Simulation summary

According to r2SCAN+U, TcRuCrO3F6 (P3c1, #158) has an energy of formation of -2.3 eV/atom. At the r2SCAN level, NbSc3O (Pm-3m, #221) shows an energy of formation of -1.2 eV/atom. At the r2SCANh level, GaInBaO4 (I-4, #82) shows an energy of formation of -2.2 eV/atom. According to r2SCAN, V2Hf6Sr4Ba3As2O17 (I4/mmm, #139) has an energy of formation of -3.1 eV/atom.